Computed values

NiRuTeO6 [P-31c] by HSE06 => computed direct band gap 1.10 eV
CoTi(SO4)3 [Cc] by HSE06 => computed direct band gap 3.03 eV
Na2Cr2SbS6 [C2/m] by HSE06 => computed direct band gap 2.10 eV, computed band-gap energy (incl. SOC) 0.63 eV
Lu3ScO6 [R-3] by HSE06 => computed direct band gap 5.95 eV, computed band-gap energy (incl. SOC) 5.92 eV, computed minimum vertical band gap in the presence of SOC 5.92 eV
CaV2O6 (calcium metavanadate) [P-31m] by HSE06 => computed direct band gap 3.22 eV, computed band-gap energy (incl. SOC) 3.09 eV
Sc3C2Br [P63/mmc] by HSE06 => computed direct band gap 1.37 eV, computed band-gap energy (incl. SOC) 1.28 eV
Li2PuF8 [C2/m] by r2SCAN => computed direct band gap 0.53 eV, computed band-gap energy (incl. SOC) 0.53 eV
Y7PdBr12 [R-3] by HSE06 => computed direct band gap 0.61 eV
Na2InCrF8 [Cmmm] by HSE06 => computed direct band gap 5.34 eV
CdAl4Sb4S [R3m] by HSE06 => computed direct band gap 1.35 eV, computed band-gap energy (incl. SOC) 1.13 eV, computed minimum vertical band gap in the presence of SOC 1.13 eV
HgSiF6 (mercuric fluorosilicate) [R-3] by HSE06 => computed direct band gap 5.54 eV, computed band-gap energy (incl. SOC) 5.17 eV, computed minimum vertical band gap in the presence of SOC 5.42 eV
AgP10 [P-1] by HSE06 => computed direct band gap 1.72 eV, computed band-gap energy (incl. SOC) 1.65 eV
YInF6 [Fm-3m] by HSE06 => computed direct band gap 8.29 eV, computed band-gap energy (incl. SOC) 8.28 eV
Fr2AgGaCl6 [Fm-3m] by HSE06 => computed direct band gap 2.34 eV, computed band-gap energy (incl. SOC) 2.33 eV, computed minimum vertical band gap in the presence of SOC 2.33 eV
KNpF6 [Fm-3m] by HSE06 => computed direct band gap 3.53 eV
CuAu-ordered InGaSb2 [P-4m2] by GW (G₀W₀@HSE06) => computed direct band gap 0.49 eV, spectral weight of the quasiparticle peak at the VBM 0.76, QP weight at the CBM 0.77; vs experiment: Ga0.5In0.5Sb (alloy, F-43m): band gap = 0.34 eV